Ba3MoS6 (space group P-1)
functional: DFT (r2SCAN)
density: 3.62 g/cm³
energy above competing phases: 206 meV/atom
cohesive energy: 4.51 eV/atom

hexagonal CoWN2 (space group P63/mmc, #194)
functional: DFT (r2SCAN)
density: 11.65 g/cm³
cohesive energy: 5.92 eV/atom
states at Fermi level: 0.015 per eV per atom

trigonal HfZnP (space group P3, #143)
functional: r2SCAN+rVV10
density: 8.89 g/cm³
cohesive energy: 4.85 eV/atom
states at Fermi level: 0.321 per eV per atom

orthorhombic Mo7C2 (space group Cmcm, #63)
functional: DFT (r2SCAN)
density: 9.48 g/cm³
energy above competing phases: 124 meV/atom
cohesive energy: 6.04 eV/atom
states at Fermi level: 0.50 per eV per atom

Sc2TaS5 (space group P-1)
functional: r2SCAN+rVV10
density: 4.37 g/cm³
energy above competing phases: 71 meV/atom
cohesive energy: 5.79 eV/atom
states at Fermi level: 0.24 per eV per atom

guanajuatite (bismuth selenide), no spin
functional: r2SCAN+rVV10
density: 7.65 g/cm³
cohesive energy: 3.07 eV/atom
expt.: Bi2Se3 (R-3m): density 7.27 g/cm³ (solid at its melting point), cohesive energy 2.62 eV per atom (heats of formation)

triclinic AgTiF6 (space group P-1, #2)
functional: DFT (r2SCAN)
density: 4.04 g/cm³
energy above competing phases: -6 meV/atom
cohesive energy: 4.37 eV/atom

trigonal GaTiN2 (space group P3m1, #156)
functional: DFT (r2SCAN)
density: 5.74 g/cm³
energy above competing phases: 65 meV/atom
cohesive energy: 5.51 eV/atom
states at Fermi level: 0.21 per eV per atom

trigonal ZnBe2Se3 (space group P31, #144)
functional: r2SCAN+rVV10
density: 4.74 g/cm³
energy above competing phases: 14 meV/atom
cohesive energy: 3.82 eV/atom

monoclinic Au6AlSi (space group C2, #5)
functional: DFT (r2SCAN)
density: 14.17 g/cm³
energy above competing phases: 30 meV/atom
cohesive energy: 3.71 eV/atom
states at Fermi level: 0.26 per eV per atom

trigonal Co2IrO4 (space group P-3m1, #164)
functional: r2SCAN+U
density: 8.15 g/cm³
energy above competing phases: 147 meV/atom
states at Fermi level: 0.40 per eV per atom

hexagonal CoNi (space group P-6m2, #187)
functional: DFT (r2SCAN)
density: 9.21 g/cm³
energy above competing phases: 36 meV/atom
cohesive energy: 4.68 eV/atom
states at Fermi level: 0.92 per eV per atom

tetragonal HfSn3O5 (space group I4mm, #107)
functional: r2SCAN+rVV10
density: 7.22 g/cm³
energy above competing phases: 201 meV/atom
cohesive energy: 5.54 eV/atom

rhombohedral WMo2N6 (space group R-3m, #166)
functional: DFT (r2SCAN)
density: 8.94 g/cm³
energy above competing phases: 170 meV/atom
cohesive energy: 5.61 eV/atom
states at Fermi level: 0.11 per eV per atom

trigonal Mn2GeSe5 (space group P3m1, #156)
functional: r2SCAN+rVV10
density: 5.60 g/cm³
energy above competing phases: 39 meV/atom
cohesive energy: 3.63 eV/atom
states at Fermi level: 0.40 per eV per atom

orthorhombic WMoN4 (space group Pmmn, #59)
functional: r2SCAN+rVV10
density: 9.86 g/cm³
energy above competing phases: 44 meV/atom
cohesive energy: 6.06 eV/atom

triclinic Mg2CrWO6 (space group P1, #1)
functional: r2SCAN+U
density: 6.10 g/cm³
energy above competing phases: 82 meV/atom

tetragonal scheelite bismuth vanadate
functional: DFT (r2SCAN)
density: 7.06 g/cm³
energy above competing phases: -62 meV/atom
cohesive energy: 5.17 eV/atom
expt.: BiVO4 (pucherite, Pbcn): density 6.57 g/cm³ (calculated from X-ray cell)

triclinic ZnSbCl7 (space group P-1, #2)
functional: r2SCAN+rVV10
density: 3.21 g/cm³
energy above competing phases: 1 meV/atom
cohesive energy: 2.60 eV/atom

triclinic Ca2SiAs4S10 (space group P-1, #2), no spin
functional: DFT (r2SCAN)
density: 2.81 g/cm³
cohesive energy: 3.69 eV/atom

GaHfN (space group Pmn21)
functional: DFT (r2SCAN)
density: 10.19 g/cm³
energy above competing phases: 79 meV/atom
cohesive energy: 5.86 eV/atom
states at Fermi level: 0.22 per eV per atom

orthorhombic Y3Cu4 (space group Immm, #71)
functional: MS2
density: 6.17 g/cm³
states at Fermi level: 0.76 per eV per atom

Mg4VO5 (space group R-3m)
functional: DFT (r2SCAN)
density: 4.01 g/cm³
energy above competing phases: 71 meV/atom
cohesive energy: 5.33 eV/atom

tetragonal Ta2MoN (space group P4/nmm, #129)
functional: DFT (r2SCAN)
density: 14.27 g/cm³
energy above competing phases: 87 meV/atom
cohesive energy: 7.29 eV/atom
states at Fermi level: 0.34 per eV per atom